Calculated properties

DFT (r2SCAN) gives double perovskite Ba2HoO6Ta a DOS effective mass m_d* of the conduction band of 2.4 m_0, an effective density of states in the conduction band at 300 K of 9.3e+19 cm^-3, an energy separation between the two lowest conduction bands of 0.00 eV, a hole effective mass m_p* of 2.2 m_0, a m_h* (DOS) of 7.3 m_0 and a N_V (300 K) of 4.9e+20 cm^-3.
DFT (r2SCAN) predicts that monoclinic O8RbRuS2 (C2/m) has a DOS effective mass m_d* of the conduction band of 20 m_0, an effective density of states in the conduction band at 300 K of 2.3e+21 cm^-3, an energy separation to the next conduction band of the same spin of 1.20 eV, a hole effective mass m_p* of 8.4 m_0, a m_h* (DOS) of 8.5 m_0 and a N_V (300 K) of 6.3e+20 cm^-3.
DFT (r2SCAN) predicts that tetragonal aluminum tantalum oxide AlTaO4 (I4_1md) has a DOS effective mass m_d* of the conduction band of 1.6 m_0, an effective density of states in the conduction band at 300 K of 5e+19 cm^-3, an energy separation between the two lowest conduction bands of 0.57 eV, a hole effective mass m_p* of 1.8 m_0, a m_h* (DOS) of 1.8 m_0 and a N_V (300 K) of 6.1e+19 cm^-3.
r2SCAN+U gives monoclinic sodium uranium titanium oxide NaUTiO5 (C2/c) a DOS effective mass m_d* of the conduction band of 7.0 m_0, an effective density of states in the conduction band at 300 K of 4.7e+20 cm^-3, an energy separation to the next conduction band of the same spin of 0.01 eV, a m_h* (DOS) of 42 m_0, a N_V (300 K) of 6.9e+21 cm^-3 and a splitting between the top valence band and the next same-spin band of 1.31 eV.
DFT (r2SCAN) predicts that cubic Li9NS3 (Pm-3m) has a DOS effective mass m_d* of the conduction band of 0.61 m_0, an effective density of states in the conduction band at 300 K of 1.2e+19 cm^-3, an energy separation between the two lowest conduction bands of 0.00 eV, a hole effective mass m_p* of 2.2 m_0, a m_h* (DOS) of 5.3 m_0 and a N_V (300 K) of 3.1e+20 cm^-3.
DFT (r2SCAN) gives Sr2Cu2ZnO2S2 (I4/mmm) a DOS effective mass m_d* of the conduction band of 0.23 m_0, an effective density of states in the conduction band at 300 K of 2.8e+18 cm^-3, an energy separation between the two lowest conduction bands of 1.17 eV, a hole effective mass m_p* of 0.73 m_0, a m_h* (DOS) of 1.8 m_0 and a N_V (300 K) of 5.8e+19 cm^-3.
r2SCAN+U+rVV10 gives triclinic C12H20CoN2O12 (P-1) a DOS effective mass m_d* of the conduction band of 4.2 m_0, an effective density of states in the conduction band at 300 K of 2.1e+20 cm^-3, an energy separation to the next conduction band of the same spin of 0.00 eV, a m_h* (DOS) of 19 m_0, a N_V (300 K) of 2.1e+21 cm^-3 and a splitting between the top valence band and the next same-spin band of 0.31 eV.
r2SCAN+rVV10 gives monoclinic sodium lanthanum bromide NaLaBr4 (P2/c) a DOS effective mass m_d* of the conduction band of 31 m_0, an effective density of states in the conduction band at 300 K of 4.3e+21 cm^-3, an energy separation between the two lowest conduction bands of 0.00 eV, a hole effective mass m_p* of 4.0 m_0, a m_h* (DOS) of 8.2 m_0 and a N_V (300 K) of 5.9e+20 cm^-3.
r2SCAN+rVV10 predicts that rhombohedral radium palladium chloride RaPdCl6 (R-3m) has a DOS effective mass m_d* of the conduction band of 3.1 m_0, an effective density of states in the conduction band at 300 K of 1.4e+20 cm^-3, an energy separation between the two lowest conduction bands of 0.00 eV, a hole effective mass m_p* of 1.6 m_0, a m_h* (DOS) of 1.8 m_0 and a N_V (300 K) of 5.8e+19 cm^-3.
DFT (r2SCAN) gives monoclinic yttrium molybdenum oxide Y2MoO6 (C2/c) a DOS effective mass m_d* of the conduction band of 14 m_0, an effective density of states in the conduction band at 300 K of 1.3e+21 cm^-3, an energy separation between the two lowest conduction bands of 0.00 eV, a hole effective mass m_p* of 2.4 m_0, a m_h* (DOS) of 5.7 m_0 and a N_V (300 K) of 3.4e+20 cm^-3.
DFT (r2SCAN) gives cubic magnesium zirconium oxide Mg6ZrO8 (Fm-3m) a DOS effective mass m_d* of the conduction band of 0.39 m_0, an effective density of states in the conduction band at 300 K of 6e+18 cm^-3, an energy separation between the two lowest conduction bands of 0.25 eV, a hole effective mass m_p* of 2.6 m_0, a m_h* (DOS) of 16 m_0 and a N_V (300 K) of 1.6e+21 cm^-3.
DFT (r2SCAN) predicts that orthorhombic gadolinium aluminum sulfide Gd3AlS6 (Cmc2_1) has a DOS effective mass m_d* of the conduction band of 3.6 m_0, an effective density of states in the conduction band at 300 K of 1.7e+20 cm^-3, an energy separation to the next conduction band of the same spin of 0.11 eV, a hole effective mass m_p* of 1.6 m_0, a m_h* (DOS) of 3.3 m_0 and a N_V (300 K) of 1.5e+20 cm^-3.
DFT (r2SCAN) predicts that triclinic copper tungsten oxide CuWO4 (P-1) has a DOS effective mass m_d* of the conduction band of 17 m_0, an effective density of states in the conduction band at 300 K of 1.7e+21 cm^-3, an energy separation to the next conduction band of the same spin of 0.00 eV, a hole effective mass m_p* of 7.4 m_0, a m_h* (DOS) of 8.7 m_0 and a N_V (300 K) of 6.4e+20 cm^-3.
r2SCAN+rVV10 predicts that monoclinic cesium rubidium gold arsenide Cs3RbAu2As2 (Pm) has a DOS effective mass m_d* of the conduction band of 0.40 m_0, an effective density of states in the conduction band at 300 K of 6.3e+18 cm^-3, an energy separation between the two lowest conduction bands of 0.77 eV, a hole effective mass m_p* of 1.5 m_0, a m_h* (DOS) of 1.5 m_0 and a N_V (300 K) of 4.5e+19 cm^-3.
r2SCAN+rVV10 gives monoclinic C24H28O11S2 (C2) a DOS effective mass m_d* of the conduction band of 10 m_0, an effective density of states in the conduction band at 300 K of 8.1e+20 cm^-3, an energy separation between the two lowest conduction bands of 0.00 eV, a hole effective mass m_p* of 36 m_0, a m_h* (DOS) of 12 m_0 and a N_V (300 K) of 1.1e+21 cm^-3.
DFT (r2SCAN) gives hexagonal lithium oxide Li2O2 (P-6m2) a DOS effective mass m_d* of the conduction band of 1.6 m_0, an effective density of states in the conduction band at 300 K of 5.1e+19 cm^-3, an energy separation between the two lowest conduction bands of 4.90 eV, a hole effective mass m_p* of 2.7 m_0, a m_h* (DOS) of 4.4 m_0 and a N_V (300 K) of 2.3e+20 cm^-3.
DFT (r2SCAN) gives Sr3Ce3NpN8 (R-3m) a DOS effective mass m_d* of the conduction band of 11 m_0, an effective density of states in the conduction band at 300 K of 9.6e+20 cm^-3, an energy separation to the next conduction band of the same spin of 0.00 eV, a m_h* (DOS) of 16 m_0, a N_V (300 K) of 1.5e+21 cm^-3 and a splitting between the top valence band and the next same-spin band of 0.29 eV.
r2SCAN+rVV10 gives C28H32N2Si2 (P-1) a DOS effective mass m_d* of the conduction band of 5.2 m_0, an effective density of states in the conduction band at 300 K of 3e+20 cm^-3, an energy separation between the two lowest conduction bands of 0.22 eV, a hole effective mass m_p* of 3.8 m_0, a m_h* (DOS) of 4.5 m_0 and a N_V (300 K) of 2.4e+20 cm^-3.
r2SCAN+rVV10 gives monoclinic CuC10N3H9Cl2 (C2) a DOS effective mass m_d* of the conduction band of 6.0 m_0, an effective density of states in the conduction band at 300 K of 3.6e+20 cm^-3, an energy separation to the next conduction band of the same spin of 1.97 eV, an opposite-spin CB edge relative to the overall CB minimum of 2.01 eV, a hole effective mass m_p* of 6.1 m_0 and a m_h* (DOS) of 9.6 m_0.
DFT (r2SCAN) gives cubic barium neptunium americium oxide Ba2NpAmO6 (Fm-3m) a DOS effective mass m_d* of the conduction band of 5.6 m_0, an effective density of states in the conduction band at 300 K of 3.3e+20 cm^-3, an energy separation to the next conduction band of the same spin of 0.06 eV, a hole effective mass m_p* of 2.9 m_0, a m_h* (DOS) of 3.9 m_0 and a N_V (300 K) of 1.9e+20 cm^-3.
DFT (r2SCAN) predicts that rhombohedral CsO9P3Zn (R3) has a DOS effective mass m_d* of the conduction band of 0.51 m_0, an effective density of states in the conduction band at 300 K of 9.2e+18 cm^-3, an energy separation between the two lowest conduction bands of 2.14 eV, a hole effective mass m_p* of 6.9 m_0, a m_h* (DOS) of 12 m_0 and a N_V (300 K) of 1.1e+21 cm^-3.
r2SCAN+rVV10 gives tetragonal lithium gallium iodide LiGa4I5 (I4) a DOS effective mass m_d* of the conduction band of 0.85 m_0, an effective density of states in the conduction band at 300 K of 2e+19 cm^-3, an energy separation between the two lowest conduction bands of 0.48 eV, a hole effective mass m_p* of 0.50 m_0, a m_h* (DOS) of 2.1 m_0 and a N_V (300 K) of 7.5e+19 cm^-3.
DFT (r2SCAN) predicts that cubic lithium iridium lead hydride LiIrPbH6 (F-43m) has a DOS effective mass m_d* of the conduction band of 1.0 m_0, an effective density of states in the conduction band at 300 K of 2.6e+19 cm^-3, an energy separation between the two lowest conduction bands of 3.24 eV, a hole effective mass m_p* of 1.7 m_0, a m_h* (DOS) of 6.4 m_0 and a N_V (300 K) of 4e+20 cm^-3.
r2SCAN+rVV10 gives triclinic C14H10Hg2S2 (P-1) a DOS effective mass m_d* of the conduction band of 1.4 m_0, an effective density of states in the conduction band at 300 K of 4e+19 cm^-3, an energy separation between the two lowest conduction bands of 0.39 eV, a hole effective mass m_p* of 4.6 m_0, a m_h* (DOS) of 6.7 m_0 and a N_V (300 K) of 4.3e+20 cm^-3.
r2SCAN+rVV10 predicts that tetragonal BaFMgSb (P4/nmm) has a DOS effective mass m_d* of the conduction band of 0.40 m_0, an effective density of states in the conduction band at 300 K of 6.4e+18 cm^-3, an energy separation between the two lowest conduction bands of 0.44 eV, a hole effective mass m_p* of 0.62 m_0, a m_h* (DOS) of 3.8 m_0 and a N_V (300 K) of 1.9e+20 cm^-3.
DFT (r2SCAN) gives trigonal yttrium silver selenide YAg3Se3 (P-31m) a DOS effective mass m_d* of the conduction band of 0.16 m_0, an effective density of states in the conduction band at 300 K of 1.6e+18 cm^-3, an energy separation between the two lowest conduction bands of 1.44 eV, a hole effective mass m_p* of 0.73 m_0, a m_h* (DOS) of 2.2 m_0 and a N_V (300 K) of 8.3e+19 cm^-3.
DFT (r2SCAN) predicts that tetragonal silver magnesium sulfide Ag6MgS4 (P4_2/nmc) has a DOS effective mass m_d* of the conduction band of 0.26 m_0, an effective density of states in the conduction band at 300 K of 3.4e+18 cm^-3, an energy separation between the two lowest conduction bands of 1.22 eV, a hole effective mass m_p* of 0.93 m_0, a m_h* (DOS) of 1.6 m_0 and a N_V (300 K) of 4.9e+19 cm^-3.
r2SCAN+U predicts that trigonal FrO8S2V (P-3) has a DOS effective mass m_d* of the conduction band of 3.8 m_0, an effective density of states in the conduction band at 300 K of 1.9e+20 cm^-3, an energy separation to the next conduction band of the same spin of 2.04 eV, an opposite-spin CB edge relative to the overall CB minimum of 1.29 eV, a hole effective mass m_p* of 5.6 m_0 and a m_h* (DOS) of 8.0 m_0.
DFT (r2SCAN) predicts that hexagonal O3S4Sr3V2 (P6_3) has a DOS effective mass m_d* of the conduction band of 5.6 m_0, an effective density of states in the conduction band at 300 K of 3.3e+20 cm^-3, an energy separation to the next conduction band of the same spin of 0.34 eV, an opposite-spin CB edge relative to the overall CB minimum of 0.49 eV, a hole effective mass m_p* of 2.0 m_0 and a m_h* (DOS) of 6.4 m_0.
r2SCAN+rVV10 predicts that orthorhombic Ba2OS (Pmn2_1) has a DOS effective mass m_d* of the conduction band of 0.57 m_0, an effective density of states in the conduction band at 300 K of 1.1e+19 cm^-3, an energy separation between the two lowest conduction bands of 0.88 eV, a hole effective mass m_p* of 1.1 m_0, a m_h* (DOS) of 1.6 m_0 and a N_V (300 K) of 5.3e+19 cm^-3.
DFT (r2SCAN) predicts that tetragonal radium lanthanum cobalt sulfide RaLa2CoS5 (I4/mcm) has a DOS effective mass m_d* of the conduction band of 3.6 m_0, an effective density of states in the conduction band at 300 K of 1.7e+20 cm^-3, an energy separation to the next conduction band of the same spin of 0.41 eV, a hole effective mass m_p* of 1.8 m_0, a m_h* (DOS) of 3.6 m_0 and a N_V (300 K) of 1.7e+20 cm^-3.
r2SCAN+rVV10 predicts that orthorhombic CuLaS2SrTe (Cmcm) has a DOS effective mass m_d* of the conduction band of 1.0 m_0, an effective density of states in the conduction band at 300 K of 2.7e+19 cm^-3, an energy separation between the two lowest conduction bands of 0.29 eV, a hole effective mass m_p* of 0.69 m_0, a m_h* (DOS) of 1.9 m_0 and a N_V (300 K) of 6.8e+19 cm^-3.